Simulation summary

Compound; Case; Functional; Isotropic ¹³C hyperfine coupling a [MHz]; Axial ¹³C hyperfine coupling b (A∥ = a + 2b) [MHz]; Net spin on the atom (in its Voronoi cell) [electrons]
4H-SiC; complex formed by a carbon-on-silicon antisite and a carbon-on-silicon antisite, 4H polytype, charge +1, spin 1/2, on the quasi-cubic site of Si and the quasi-cubic site of Si, about C1 symmetry, nucleus: C with 1 C at 1.66 Å and 3 Si at 1.92 to 1.94 Å, 2.51 Å from the atom with the most spin; DD-PBE0 on HSE06 geometries; 49.4; 5.87; 0.056